crystal & space group & system & functional & remark & result \\
\hline
Pt2ZnGa2 & P4/mbm & (100) surface, 13.9 Å film & vdW-DF-C09 & - & electron work function 4.8 eV \\
Pd2Sc2Ge3 (110) & Cmcm & film thickness 7.8 Å & hybrid DFT (HSE06) & - & density of states within about 0.2 eV of the Fermi energy 0.431 states/eV per atom \\
Mo3W2Ta4 (10-10) & P-3m1 & film thickness 15.6 Å & GAM & - & electron work function 3.9 eV \\
CdCu2SiS2Se2 & Fmm2 & point defect Sb(Se), substituted fraction x = 1/8 & DFT (r2SCAN) & - & unit-cell parameter a 7.873 Å; cell parameter along the b axis 8.001 Å; unit-cell parameter c 10.68 Å; average distance from the dopant site to its 4 nearest neighbors 2.569 Å; ΔV_atom/V_atom 1.645 % \\
Ni3Ti & C2/m & point defect Co(Ni) (site 1 of 2), substituted fraction x = 1/27 & DFT (r2SCAN) & - & unit-cell parameter a 8.770 Å; cell parameter along the b axis 5.044 Å; unit-cell parameter c 6.841 Å; average distance from the dopant site to its 12 nearest neighbors 2.518 Å; ΔV_atom/V_atom -0.125 % \\
ordered Ga0.75Al0.25P0.5Sb0.5 & Cmm2 & neutral point defect V(Al), 32-site supercell, all Δμ = 0 relative to the elemental phases & hybrid DFT (HSE06) & doubtful: it includes the strain energy of another functional's geometry & E_f 3.3 eV \\
Ca3SnSe4 & Pm-3m & - & PET-MAD-S 1.6 (machine-learned potential) & - & volume per atom 26 A^3/atom \\
PtCaGeSi2 & I4mm & point defect As(Ge), substituted fraction x = 1/9 & DFT (r2SCAN) & - & density of states within about 0.4 eV of the Fermi energy 0.266 states/eV per atom \\
ordered FeSi1.75Ge0.25 & Imm2 & - & optPBE-vdW & doubtful: the gap is so narrow that the bands may be inverted & directional harmonic mean hole mass ⟨1/mh*⟩⁻¹ 0.268 m0 \\
GaCoMn2 & F-43m & point defect Cr(Ga), substituted fraction x = 1/8 & MACE-MPA-0 (machine-learned potential) & - & substitution energy 0.6 eV \\
Bi2Te3-type In2Te3 & - & point defect P(In), substituted fraction x = 1/14 & SevenNet-0 (machine-learned potential) & doubtful: it includes the strain energy of another functional's geometry & substitution energy 0.7 eV \\
AgPd7Al & Imm2 & - & LAK & - & density of states within about 0.4 eV of the Fermi energy 0.779 states/eV per atom \\